formula & space group & system & theory & remark & Fermi contact term for ⁶⁹Ga [MHz] & anisotropic part (A∥ − a_iso)/2 of the ⁶⁹Ga hyperfine interaction [MHz] \\
\hline
wurtzite GaN & P63mc & Rh substitutional on Ga, charge +1, spin 1/2, about C1 symmetry, nucleus: Ga with 4 N at 1.93 to 1.98 Å, 3.25 Å from the atom with the most spin & PBEsol on HSE06 geometries & the isotropic part lacks core polarization & 41.0 & 3.27 \\